TcAs3(100) slab (space group Pnma, orthorhombic)
functional: r2SCAN meta-GGA
surface energy: 0.94 J/m²

FeOsO4 (space group P21212)
functional: r²SCAN+U
strength of the strongest infrared line: 2184 km/mol per formula unit
strength per volume of all the infrared lines: 166.65 km/mol per Å³
share of the strongest infrared line in the strength of all: 21 %
highest vibration at Γ, without the longitudinal shift: 738 cm⁻¹

Bi2MnTe4 (manganese bismuth telluride) (space group R-3m, rhombohedral)
functional: r²SCAN+rVV10
gain of the lowest order found, collinear or not, over the try's own: 0.0 meV per magnetic atom
gain of a non-collinear order with the crystal held: 0.0 meV per magnetic atom
gain of a non-collinear order over the lowest collinear one: 0.0 meV per magnetic atom
gain of a non-coplanar order over the lowest flat or collinear one: 0.0 meV per magnetic atom
lead of the lowest order, collinear or not, over parallel spins: 2 meV per magnetic atom
magnetisation with spins free to turn: 0.00 T

Bi2PdSr (space group P2_1/m, monoclinic)
functional: a learned potential, on a structure that the potential relaxed and DFT didn't
volume by a learned potential, on a structure that it relaxed and DFT didn't: 27.73 Å³ per atom
formation energy by a learned potential, on a structure that it relaxed and DFT didn't: -0.648 eV per atom
energy above rivals by a learned potential, on a structure that it relaxed and DFT didn't: 19 meV per atom